Calculated properties

elementary step CH3CHC(O)CHCCHC* + * → CH2CHC(O)CHCCHC* + H* on Ru(0001) by harmonic transition-state theory on RPBE//rev-vdW-DF2 -> log10 of the forward rate constant in s⁻¹ (200 °C) 9.2, log10 of the forward rate constant in s⁻¹ (300 °C) 9.9, log10 of the forward rate constant in s⁻¹ (400 °C) 10.3, log10 of the backward rate constant in s⁻¹ (300 °C, per site at unit coverages) 5.9
the reaction AlHF2* → AlF2* + H* on Mo(110) by harmonic transition-state theory on optB88-vdW//rev-vdW-DF2 (remark: the same calculation in rev-vdW-DF2 missed its lab check on barriers; a bond is so stretched that an adsorbate may be little more than its pieces) -> log10 of the forward rate constant in s⁻¹ (200 °C) 12.9, log10 of the forward rate constant in s⁻¹ (300 °C) 13.0, log10 of the forward rate constant in s⁻¹ (400 °C) 13.0
reaction W((CH3)3CN)* → W(CH3C(CH2)(CH3)N)* + H* on W(110) by harmonic transition-state theory on r²SCAN+rVV10//rev-vdW-DF2 (remark: the same calculation in rev-vdW-DF2 missed its lab check on barriers; a bond is so stretched that an adsorbate may be little more than its pieces; a ligand is bound by another atom than usual; the barrier may be far too high, as the path may not begin at the reactant's lowest pose) -> log10 of the forward rate constant in s⁻¹ (200 °C) 0.3, log10 of the forward rate constant in s⁻¹ (300 °C) 2.5, log10 of the forward rate constant in s⁻¹ (400 °C) 4.1
AlH(CH2CHCH2)* → AlH* + CH2CHCH2* on Al/Co-terminated CoAl(110) by harmonic transition-state theory on RPBE//rev-vdW-DF2 (remark: the barrier may be too low, as DFT didn't follow the whole path) -> log10 of the forward rate constant in s⁻¹ (200 °C) 3.2, log10 of the forward rate constant in s⁻¹ (300 °C) 5.1, log10 of the forward rate constant in s⁻¹ (400 °C) 6.4, log10 of the backward rate constant in s⁻¹ (300 °C, per site at unit coverages) 3.1
C2H2(ads) → CHC(ads) + H(ads) on Rh(111) at a CH3C precoverage of 4.0 nm⁻², 1.01 nm² cell by harmonic transition-state theory on rev-vdW-DF2 (remark: this method missed its lab check on clean surfaces' barriers) -> log10 of the forward rate constant in s⁻¹ (200 °C) 4.8, log10 of the forward rate constant in s⁻¹ (300 °C) 6.4, log10 of the forward rate constant in s⁻¹ (400 °C) 7.5, log10 of the backward rate constant in s⁻¹ (300 °C, per site at unit coverages) 7.2
the reaction acac* + O* → CH3C(O)CC(CH3)O* + OH* on Ir(211), acac: acetylacetonate by harmonic transition-state theory on rev-vdW-DF2 (remark: this method missed its lab check on barriers; a much lower path may exist) -> log10 of the forward rate constant in s⁻¹ (200 °C, per site at unit coverages) -6.7, log10 of the forward rate constant in s⁻¹ (300 °C, per site at unit coverages) -3.3, log10 of the forward rate constant in s⁻¹ (400 °C, per site at unit coverages) -0.9, log10 of the backward rate constant in s⁻¹ (300 °C, per site at unit coverages) -4.3
SiCl2I* → SiCl2* + I* step on the Si-terminated PtSi(011) slab (axes b < a < c) by harmonic transition-state theory on optB88-vdW//rev-vdW-DF2 (remark: the same calculation in rev-vdW-DF2 missed its lab check on barriers) -> log10 of the forward rate constant in s⁻¹ (200 °C) 10.8, log10 of the forward rate constant in s⁻¹ (300 °C) 11.1, log10 of the forward rate constant in s⁻¹ (400 °C) 11.3, log10 of the backward rate constant in s⁻¹ (300 °C, per site at unit coverages) 7.5
the reaction Al(C2H5)3Cl* + Ti(CH3)Cl2* → Al(C2H5)2Cl* + Ti(C2H5)(CH3)Cl2* on Al-terminated Al3Ti(110) by harmonic transition-state theory on optB88-vdW//rev-vdW-DF2 (remark: the same calculation in rev-vdW-DF2 missed its lab check on barriers; the saddle is only one stage's, and another may be higher; the barrier may be too low, as DFT didn't follow the whole path; DFT didn't follow the whole path) -> log10 of the forward rate constant in s⁻¹ (200 °C, per site at unit coverages) 6.3, log10 of the forward rate constant in s⁻¹ (300 °C, per site at unit coverages) 7.2, log10 of the forward rate constant in s⁻¹ (400 °C, per site at unit coverages) 7.8, log10 of the backward rate constant in s⁻¹ (300 °C, per site at unit coverages) 4.2
reaction Al(CH3)3* → Al(CH3)2* + CH3* on Al/Ni-terminated NiAl(110) precovered with 4.3 CO per nm², 0.94 nm² cell by harmonic transition-state theory on rev-vdW-DF2 (remark: this method missed its lab check on clean surfaces' barriers; may be too fast, as any rise to the separated fragments isn't counted) -> log10 of the forward rate constant in s⁻¹ (200 °C) 11.2, log10 of the forward rate constant in s⁻¹ (300 °C) 11.5, log10 of the forward rate constant in s⁻¹ (400 °C) 11.7, log10 of the reaction probability per collision from the gas (300 °C, if the layer doesn't block it) -0.1
MoO2(NH2)Br* → MoO2(NH2)* + Br* on the Mo/N-terminated β-Mo2N(001) surface by harmonic transition-state theory on r²SCAN+rVV10//rev-vdW-DF2 (remark: the same calculation in rev-vdW-DF2 missed its lab check on barriers) -> log10 of the forward rate constant in s⁻¹ (200 °C) 10.0, log10 of the forward rate constant in s⁻¹ (300 °C) 10.5, log10 of the forward rate constant in s⁻¹ (400 °C) 10.9, log10 of the backward rate constant in s⁻¹ (300 °C, per site at unit coverages) 12.4
the reaction SiHN(C(CH3)(NCH(CH3)2))(CH(CH3)2)* → SiN(C(CH3)(NCH(CH3)2))(CH(CH3)2)* + H* on Si-terminated NiSi2(111) by harmonic transition-state theory on optB88-vdW//rev-vdW-DF2 (remark: the same calculation in rev-vdW-DF2 missed its lab check on barriers) -> log10 of the forward rate constant in s⁻¹ (200 °C) 8.0, log10 of the forward rate constant in s⁻¹ (300 °C) 8.8, log10 of the forward rate constant in s⁻¹ (400 °C) 9.4, log10 of the backward rate constant in s⁻¹ (300 °C, per site at unit coverages) 8.5
surface reaction Ti(NH2)I2_ads → Ti(NH)I2_ads + H_ads on TiN(100), N/Ti termination by harmonic transition-state theory on r²SCAN+rVV10//rev-vdW-DF2 (remark: the same calculation in rev-vdW-DF2 missed its lab check on barriers) -> log10 of the forward rate constant in s⁻¹ (200 °C) 2.9, log10 of the forward rate constant in s⁻¹ (300 °C) 4.6, log10 of the forward rate constant in s⁻¹ (400 °C) 5.8, log10 of the backward rate constant in s⁻¹ (300 °C, per site at unit coverages) 5.8
elementary step CH3C(C)OH* + * → CH2C(C)OH* + H* on Cu(111) by harmonic transition-state theory on rev-vdW-DF2 (remark: this method missed its lab check on barriers) -> log10 of the forward rate constant in s⁻¹ (200 °C) -3.7, log10 of the forward rate constant in s⁻¹ (300 °C) -0.8, log10 of the forward rate constant in s⁻¹ (400 °C) 1.2, log10 of the backward rate constant in s⁻¹ (300 °C, per site at unit coverages) 7.5